compound; case; method; remark; Eb (positive if bound) vs. interstitial F 6.3 Å into amorphous InGaZnO4, EF at the valence band maximum of amorphous InGaZnO4 [eV]; E_bind (> 0 if bound) relative to interstitial F 6.3 Å into amorphous InGaZnO4, EF at mid-gap (a-InGaZnO4) [eV]
V_O–F complex near the a-Al2O3/a-InGaZnO4 interface; 6.4 Å deep in a-InGaZnO4, measured from interface 1; hybrid DFT (HSE06); "one site in one model; the defect moves or rebonds away from this site; a lower structure may be missing; not checked against measurements"; -2.14; 0.48